First-principles data

Compound	Symmetry	Functional	Remark	Result	measured
P6_3/mmc Pt2Si3(0001)/Fm-3m Cu(111) interface	-	r2SCAN+rVV10	-	work of separation 2.73 J/m^2; closest atomic contact across the interface 2.23 Å; contact potential V_c -0.775 eV	-
BeSnAsP	Cc	r2SCAN	-	mass per unit volume 4.61 g/cm³; formation energy ΔE_cp relative to the most competing phases 5 meV per atom; cohesive energy 3.60 eV per atom	-
WGe2 deposited on Si(111)	-	r2SCAN with HSE06 band edges	-	Schottky barrier to the conduction band 0.677 eV; Schottky barrier to the valence band 0.442 eV	-
P-62m CaAgP(10-10)/P-3m1 Li2CeP2(0001) interface	-	r2SCAN+rVV10	-	work of separation 1.26 J/m^2; closest atomic contact across the interface 2.73 Å; interface dipole Δ 0.973 eV	-
Zr3Al	Pm-3m, no. 221	r2SCAN	-	mass per unit volume 5.95 g/cm³; formation energy ΔE_cp relative to the most competing phases -11 meV per atom; cohesive energy 5.48 eV per atom; N(E_F) 0.68 per eV per atom	density 5.971 g/cm³ (X-ray density)
Fm-3m Au(110)/P-4m2 AlInP2(100) [zincblende (110)] interface	-	r2SCAN+rVV10	this method failed a lab check: work of separation	work of separation 1.58 J/m^2	-
Fm-3m YN(100) on Fd-3m C(100)	-	r2SCAN+rVV10 with HSE06 band edges	-	valence band offset E_v(YN) − E_v(C) 0.654 eV; conduction band offset E_c(YN) − E_c(C) -3.59 eV	-
InxGa1−xAs (x = 0.3125)/AlAs heterojunction, coherently strained to (001)-oriented In0.3125Ga0.6875As	-	HSE06+SOC	-	conduction band offset E_c(AlAs) − E_c(In0.3125Ga0.6875As) 0.510 eV; valence band offset E_v(In0.3125Ga0.6875As) − E_v(AlAs) 0.494 eV; computed band gap of In0.3125Ga0.6875As 0.793 eV; computed band gap of AlAs 1.80 eV	-
Immm Na2PtO2(011)/Fm-3m CaF2(110) interface, fit 2	-	r2SCAN+rVV10	-	work of separation 1.16 J/m^2; closest atomic contact across the interface 2.23 Å; interface dipole Δ -0.831 eV	-
Fm-3m PbSe(100)/F-43m ScPdSb(100) interface, fit 3	-	r2SCAN+rVV10	-	work of separation 1.41 J/m^2; closest atomic contact across the interface 2.71 Å; interface dipole Δ -0.132 eV	-
Pt3Si/HfSiO4 gate stack	-	r2SCAN with HSE06 band edges	a learned potential made the glass; doubtful	Schottky barrier to the valence band 3.63 eV	-
I41/a BaWO4(001) on I4/mmm BaO2(001)	-	r2SCAN+rVV10 with HSE06 band edges	-	valence band offset E_v(BaWO4) − E_v(BaO2) -1.74 eV; conduction band offset E_c(BaWO4) − E_c(BaO2) 0.615 eV	-
Fm-3m ThN(100)/P-43n Ag3PO4(100) interface	-	r2SCAN+rVV10	-	closest atomic contact across the interface 2.22 Å; interface dipole Δ -2.69 eV	-
Y4HfN5	I4, no. 79	r2SCAN	-	enthalpy of formation -1.97 eV per atom	-
interface between Al2Hf2O7 and 4H-SiC	-	r2SCAN with hybrid band edges	a learned potential made the glass	VBO (barrier for holes) 2.27 eV	-
I4_1/a SrAu2O4(110) on I-42d ZnSiAs2(110)	-	r2SCAN+rVV10 with HSE06 band edges	-	valence band offset E_v(SrAu2O4) − E_v(ZnSiAs2) -1.03 eV; conduction band offset E_c(SrAu2O4) − E_c(ZnSiAs2) 0.400 eV	-
P4_2/mnm RuO2(100)/F-43m ZnSe(110) interface	-	r2SCAN+rVV10	this method failed a lab check: work of separation	work of separation 0.773 J/m^2	-
Al0.4375Ga0.5625As/GaAs0.8125P0.1875 on GaAs(001)	-	HSE06+SOC	-	conduction band offset E_c(GaAs0.8125P0.1875) − E_c(Al0.4375Ga0.5625As) -0.262 eV; valence band offset E_v(Al0.4375Ga0.5625As) − E_v(GaAs0.8125P0.1875) -0.194 eV; computed band gap of Al0.4375Ga0.5625As 1.92 eV; computed band gap of GaAs0.8125P0.1875 1.46 eV	-
MgZn4Se5 (11-21) surface	P3m1, no. 156	r2SCAN	-	E_surf 0.46 J/m^2	-
C2/c Li3TaO4(001) on F-43m InP(100)	-	r2SCAN+rVV10 with HSE06 band edges	-	valence band offset E_v(Li3TaO4) − E_v(InP) -2.84 eV; conduction band offset E_c(Li3TaO4) − E_c(InP) 1.94 eV	-
R-3m RbLaS2(10-14)/I-42d CuGaS2(110) interface	-	r2SCAN+rVV10	-	work of separation 0.541 J/m^2; closest atomic contact across the interface 2.30 Å; interface dipole Δ -1.80 eV	-
C2/m SrBi2O4(100) on Cmcm Ta3N5(001)	-	r2SCAN+rVV10 with HSE06 band edges	-	valence band offset E_v(SrBi2O4) − E_v(Ta3N5) -2.10 eV; conduction band offset E_c(SrBi2O4) − E_c(Ta3N5) -0.804 eV	-
I-43d Th3P4(110) on F-43m InP(110)	-	r2SCAN+rVV10 with HSE06 band edges	-	valence band offset E_v(Th3P4) − E_v(InP) 0.329 eV; conduction band offset E_c(Th3P4) − E_c(InP) -0.506 eV	-
R-3m Sb2Te2Se(0001) on P-3m1 CaMg2N2(0001)	-	r2SCAN+rVV10 with HSE06 band edges	-	valence band offset E_v(Sb2Te2Se) − E_v(CaMg2N2) -0.200 eV; conduction band offset E_c(Sb2Te2Se) − E_c(CaMg2N2) -3.30 eV	-